Simulation summary

Q: What does RPBE at r2SCAN's lattice give for P on Te's site next to a vacancy of Te in zinc-blende CdTe (space group F-43m) (charge +1, Cs symmetry)?
A: The average distance between the defect P and its 4 neighbouring Cd atoms in a supercell of 64 lattice sites sampled at a single k-point is 2.504 Å.